A boron–nitrogen defect pair (B$_\text{Si}$–N$_\text{O}$) in HfSiO$_{4}$ in I4$_{1}$/amd (charge +3, spin 1/2, about C1 symmetry, nucleus: O with 1 Si at 1.63 Å and 2 Hf at 2.10 to 2.39 Å, 2.81 Å from the atom with the most spin) was studied in DD-PBE0 on HSE06 geometries, where its ¹⁷O Fermi contact term equals -5.63 MHz, its uniaxial hyperfine constant b of the oxygen-17 nucleus (A∥ = a + 2b) equals -2.38 MHz, its e²qQ/h for ¹⁷O equals -3.02 MHz and its spin density integrated over the atom's Voronoi cell equals 0.013 electrons.